{"formula": "barium zirconium borate", "sg": "R-3c, #167", "case": "(0001) slab, terminated by a half layer of Ba over BO3", "xc": "r²SCAN", "outward relaxation of surface Ba atoms relative to the slab center [Å]": -0.68}
{"formula": "SrCu2O2", "sg": "I41/amd, #141", "case": "carbon-on-oxygen substitution, in the growth that favours it most", "xc": "r2SCAN with HSE06 band edges", "formation energy in the -2 charge state with the Fermi level at the valence band maximum [eV]": 12.17}
{"formula": "hafnium silicate", "sg": "I41/amd, #141", "case": "molybdenum-on-silicon substitution", "xc": "r2SCAN with HSE06 band edges", "E_ZPL (hole capture, initial charge 0) [eV]": 3.77, "E_rel (h⁺ capture at q = 0) [eV]": 1.05, "avg. phonon energy (h⁺ capture at q = 0) [meV]": 84, "lower bound on the electron–phonon coupling strength (Huang–Rhys S) for hole capture at defect charge 0": 12.4, "classical energy barrier for hole capture by multiphonon emission at charge 0 [eV]": 1.77, "peak photon energy emitted if hole capture by the 0 charge state is radiative [eV]": 2.72}
{"formula": "BaLaAuTeSe2", "sg": "Cmcm, #63", "case": "yttrium-on-barium substitution", "xc": "r2SCAN+rVV10 with HSE06 band edges", "E_ZPL (hole capture, initial charge -1) [eV]": 0.94, "E_rel (h⁺ capture at q = -1) [eV]": 0.44, "avg. phonon energy (h⁺ capture at q = -1) [meV]": 13, "classical energy barrier for hole capture by multiphonon emission at charge -1 [eV]": 0.14, "peak photon energy emitted if hole capture by the -1 charge state is radiative [eV]": 0.50, "PL band width W(300 K) for hole capture by the -1 state [eV]": 0.36}